First-principles data

When TeS2 in R-3m (ε_biax = -3% in the (0001) plane, all other strains zero) is calculated with HSE06+D3, the calculated minimum direct energy gap is 1.123 eV, the strain-induced change in total energy is 18.73 meV atom⁻¹ and the average in-plane stress (tensile positive) is -4.223 GPa.

When LuSi2NbO8 in I-4m2 is calculated with DD-r2SCANH, the calculated minimum direct energy gap is 5.221 eV.

When Zn2SiO4 in I-42m (-0.5% axial strain in the [001] direction) is calculated with PBE0, the calculated minimum direct energy gap is 5.859 eV. Measurements on unstrained Zn2SiO4 (willemite, R-3) find a band gap of 5.4 eV.

When BiAlF6 in R-3 (at a pressure of 12 GPa) is calculated with DD-r2SCANH+SOC, the calculated minimum direct energy gap is 8.208 eV.

When AgCuCdSnSeS3 in P1 ((010) biaxial strain, ε = +1.5%) is calculated with HISS, the calculated minimum direct energy gap is 1.630 eV, the strain-induced change in total energy is 2.547 meV atom⁻¹ and the average in-plane stress (tensile positive) is 1.153 GPa.

When ScZnRhO4 in Imma ((100) biaxial strain, ε = -0.75%) is calculated with evGW0@r2SCAN, the calculated minimum direct energy gap is 2.535 eV.

When InSbS3 in Pmn21 is calculated with DSH, the calculated minimum direct energy gap is 1.577 eV.

We ran TPSS on ZrGeO4 in Cmmm (-2.25% biaxial strain in the (010) plane, other dimensions held) and found that its calculated minimum direct energy gap is 1.707 eV.

When AlB2N2P in I-4m2 (at a pressure of 5 GPa) is calculated with mBJ, the calculated minimum direct energy gap is 2.258 eV.

We ran HSE06 on HgF2 in Fm-3m and found that its calculated minimum direct energy gap is 2.876 eV.

When TiSi2-type RuAl2 ((001) biaxial strain, ε = -1%) is calculated with TASK, the calculated minimum direct energy gap is 1.502 eV.

We ran r2SCAN0 on HgZn4S5 in I-4 (-0.8% biaxial strain in the (001) plane) and found that its calculated minimum direct energy gap is 3.517 eV.